Simulation summary

Compound & Space group & System & Theory & Ionization potential [eV] \\
\hline
SrHOCl (11-20) & P6$_{3}$mc & 4.1 Å thick layer & r²SCAN & 6.4 \\